First-principles data

[DFT-LDA] Mn-on-Ru substitutional defect at a CsCl-type RuAl Σ5 (210)[001] symmetric tilt CSL boundary, solute coverage 0.84 atoms/nm²: moment on the Mn solute atom = 2.69 μB